[transition-state theory on r2SCAN+rVV10] a-SiO2 (4.1 OH/nm²), reaction O-[C3H9Si]* + AlH3(NMe3) → O-AlH2(NMe3)* + [C3H9Si]H (AlH3(NMe3) = trihydrido(trimethylamine)aluminium) at a full inhibitor layer of (dimethylamino)trimethylsilane (bound by SiMe3(NMe2) + H* → SiC3H9* + C2H7N; 2.8 per nm²), less one molecule per cell,, 1.45 nm² slab cell, gas phase at 10 Pa (remark: not checked against measurements; from a constrained structure, not a true saddle; one patch of a glass that a learned potential made; the slab has a lower form; with estimated vibrations): log10 of the first-order pre-exponential factor for reaction of the adsorbed species in s⁻¹ at 250 °C = 11.3, log10[k(250 °C)/s⁻¹] for the adsorbed precursor state reacting = 2.2
[transition-state theory on optB88-vdW//r2SCAN+rVV10] clean (100) surface of TiN, RuO4 adsorbed on a full inhibitor layer of 2,2,6,6-tetramethyl-3,5-heptanedione (enol) (bound by Hthd → C11H19O2* + ½ H2; 1.7 per nm²), 1.78 nm² slab cell, gas phase at 10 Pa (remark: not checked against measurements; its electronic state is in doubt; with estimated vibrations): log10 θ_eq of the intact molecule at 250 °C, neglecting reactions = 0.0
[r2SCAN+rVV10] a-InGaZnO4 (6.9 OH/nm²), reaction O-H* + Hf(OtBu)4 → O-Hf(OtBu)3* + tBuOH (Hf(OtBu)4 = tetrakis(tert-butoxo)hafnium), surface cell area 2.33 nm² (remark: this method missed its lab check on barriers; includes a rearrangement of the surface; one patch of a glass that a learned potential made; the adsorbed molecule has a nearly broken bond; the slab has a lower form): ΔE‡ (from the adsorbed state) = 0.29 eV
[transition-state theory on optB88-vdW//r2SCAN+rVV10] amorphous HfO2 with 6.7 F per nm², HfCl4 adsorbed on a full inhibitor layer of aniline (bound by aniline → aniline*; 3.3 per nm²), less one molecule per cell,, 1.19 nm² cell, gas at 10 Pa (remark: not checked against measurements; it binds more strongly between the inhibitors; one patch of a glass that a learned potential made; the slab has a lower form; with estimated vibrations): log10 θ_eq of the intact molecule at 250 °C, neglecting reactions = -2.3
[transition-state theory on r2SCAN+rVV10] clean Cu(111), reaction [C2HN3]H* + RuO4 → [C2HN3]ORuO2(OH)* at a full inhibitor layer of 1,2,4-triazole (bound by triazole → C2H2N3* + ½ H2; 5.4 per nm²), 1.48 nm² slab cell, gas phase at 10 Pa (remark: not checked against measurements; from a constrained structure, not a true saddle; with estimated vibrations): log10 of the first-order pre-exponential factor for reaction of the adsorbed species in s⁻¹ at 250 °C = 11.6, log10[k(250 °C)/s⁻¹] for the adsorbed precursor state reacting = 0.0
[optB88-vdW//r2SCAN+rVV10] clean W(110), full inhibitor layer of (dimethylamino)dimethyl(3,3,3-trifluoropropyl)silane (bound by SiMe2(C2H4CF3)(NMe2) → SiC6H13NF3* + CH3*), 1.48 nm² supercell, coverage of 1.3 molecules/nm² (remark: r2SCAN+rVV10 missed its lab check on layers' densities and losses; this form may be reached only by further steps): mean ΔE_r per molecule = -2.38 eV
[rev-vdW-DF2//r2SCAN+rVV10] clean Ru(0001), reaction Si(NCO)4 → Si(NCO)3* + NCO* at a full inhibitor layer of (dimethylamino)trimethylsilane (bound by SiMe3(NMe2) → SiC5H14N* + ½ H2; 1.9 per nm²), less one molecule per cell,, surface cell area 1.57 nm² (remark: not checked against measurements; an unconfirmed saddle): saddle-point energy relative to the isolated reactants = -1.77 eV, ΔE‡ (from the adsorbed state) = 1.51 eV, ΔE_TS, inhibited minus uninhibited surface, each at its best site = -0.33 eV
[optB88-vdW//r2SCAN+rVV10] amorphous WO3 with 4.1 OH per nm² (a model of tungsten's native oxide), carrying the product of O-H* + Ru(dmpd)2 → O-Ru(dmpd)* + Hdmpd, reaction Ru(dmpd)* + H2 → RuH(dmpd)* + H* (with that H on an atom that held the fragment), surface cell area 1.46 nm² (remark: not checked against measurements; an unconfirmed saddle; one patch of a glass that a learned potential made; the path was followed in a higher electronic state; the precursor's own reaction is doubtful): ΔE‡ (from the adsorbed state) = 1.49 eV, saddle-point energy relative to the isolated reactants = 1.08 eV